First-principles data

compound, space group, case, functional, remark, result
monoclinic TiMo₃Se₅Te₃, Cm, "+2.25% (100) biaxial strain, out-of-plane dimension fixed", DFT (LDA), -, density of states within about 0.4 eV of the Fermi level 0.423 states/eV per atom
tetragonal Pt₂Ni₉Ge, I4/mmm, "I4/mmm configuration, 67% heteroatomic pairs", BEEF-vdW, -, density of states within about 0.4 eV of the Fermi level 1.354 states/eV per atom; spin polarisation near the Fermi level -40.53 %; largest spin moment on one atom 0.569 μB
Ru4AgPt3Al8, I4/mmm, -, DFT-HSE06, -, density of states within about 0.4 eV of the Fermi level 0.184 states/eV per atom
orthorhombic Mn₂Ir₅Rh₅, Pmmm, under +1.5% shear between [010] and [100], DFT-r2SCAN, -, density of states within about 0.4 eV of the Fermi level 0.951 states/eV per atom; spin polarisation near the Fermi level 26.38 %; largest spin moment on one atom 3.464 μB
tetragonal RhIn₂, I4/mcm, -, DFT-r2SCAN, -, density of states within about 0.4 eV of the Fermi level 0.473 states/eV per atom; shear modulus (Hill average) 44.02 GPa; Young's modulus (Hill average) 97.80 GPa; elastic constant C11 96.30 GPa; elastic constant C12 47.18 GPa; elastic constant C13 -0.69 GPa
trigonal Hf₄ZrSe₈Te₂, P3m1, P = 2 GPa, DFT-HSE06, -, density of states within about 0.4 eV of the Fermi level 0.119 states/eV per atom
trigonal Sr₃Ag₂Zn₂P₄, P3̄m1, -, optPBE-vdW, -, density of states within about 0.4 eV of the Fermi level 0.076 states/eV per atom
C12H8Br2AuN4, P-1, -, PBEsol+D3, "doubtful: the average over energy may be far from the value at the Fermi level itself, and can even change the other way", density of states within about 0.4 eV of the Fermi level 0.105 states/eV per atom
triclinic Zr₁₀NbW, P1̄, -, OFR2, -, density of states within about 0.4 eV of the Fermi level 1.412 states/eV per atom
TaTcIrAl, P42/mmc, -, DFT-HSE06, -, density of states within about 0.4 eV of the Fermi level 0.072 states/eV per atom
orthorhombic Ni₆Al₅Pb, Cmmm, -, WC, -, density of states within about 0.4 eV of the Fermi level 0.415 states/eV per atom
trigonal Ta₃Co₇RuAl, P3m1, -, HSEsol, -, density of states within about 0.4 eV of the Fermi level 0.442 states/eV per atom; spin polarisation near the Fermi level -9.30 %; largest spin moment on one atom 2.113 μB
orthorhombic TaRhGa, Pnma, fixed ScRhGa cell, DFT-r2SCAN, -, density of states within about 0.4 eV of the Fermi level 0.628 states/eV per atom
hexagonal MgSiB₄, P6/mmm, -, optB88-vdW, -, density of states within about 0.4 eV of the Fermi level 0.158 states/eV per atom
hexagonal Ta₃GaC₂, P6₃/mmc, -, DFT-r2SCAN, -, density of states within about 0.4 eV of the Fermi level 0.201 states/eV per atom
tetragonal CuSn₂O₃, P4mm, -0.75% uniaxial deformation along [110], DFT (LDA), -, density of states within about 0.4 eV of the Fermi level 0.316 states/eV per atom
AuLi2, Pnma, -, DFT-PBEsol, -, density of states within about 0.4 eV of the Fermi level 0.313 states/eV per atom; energy relative to the Immm structure 10.90 meV/atom
tetragonal LaNbVSi₂C, P4/mmm, -, BLYP, -, density of states within about 0.4 eV of the Fermi level 0.600 states/eV per atom
rhombohedral PbSi₇C₃Ge₅, R3m, P = 12 GPa, HSE12, -, density of states within about 0.4 eV of the Fermi level 0.055 states/eV per atom
Hf2TiCrN4, Imma, Imma order with 46% unlike pairs, DFT-r2SCAN, -, density of states within about 0.4 eV of the Fermi level 0.418 states/eV per atom; spin polarisation near the Fermi level 4.70 %; largest spin moment on one atom 2.416 μB; energy relative to the Cmmm order 9.526 meV/atom
orthorhombic Si₈C₂SnGe₅, Fmm2, under +2.25% shear between [100] and [010], WC, -, density of states within about 0.4 eV of the Fermi level 0.138 states/eV per atom
orthorhombic Ta₁₅Co, Cmmm, -, DFT-r2SCAN, -, density of states within about 0.4 eV of the Fermi level 1.105 states/eV per atom
tetragonal Ti₆Fe₂Co₃Ir, I4mm, -3% equibiaxial strain in (110), DFT-r2SCAN, -, density of states within about 0.4 eV of the Fermi level 0.565 states/eV per atom; spin polarisation near the Fermi level 54.37 %; largest spin moment on one atom 1.429 μB
Nb2Re2S5Te3, P3m1, "+2% biaxial strain in the (0001) plane, other dimensions held", rev-vdW-DF2, -, "density of states within about 0.4 eV of the Fermi level 0.783 states/eV per atom; energy relative to the unstrained cell 6.528 meV/atom; mean in-plane stress, positive in tension 2.595 GPa"